Simulation summary

When the reaction B-N + H2S → B-SH + H-N of one molecule with one B-N bond in sp²-bonded amorphous BN (at one 1.41 Å bond picked for a low transition state, with the attacked B bonded to 3 N, and the leaving N to 3 B at angles of 112° and 123° to the bond, with the molecule beside it, before it reacts) is calculated with r2SCAN+rVV10 (remark: the glass is a bond-switching model), the r(B_attacked–N_leaving) is 1.41 Å, the interatomic distance from the attacked B center to the S of the reacting molecule is 3.65 Å, the distance of the transferred hydrogen atom from the molecule's sulfur atom is 1.35 Å and the distance d(N–H) between the leaving and transferred atoms is 2.90 Å.